First-principles data

At the r²SCAN level, Zr2HfTaC2N2 (C2/m) shows a calculated band-gap energy of 0.00 eV.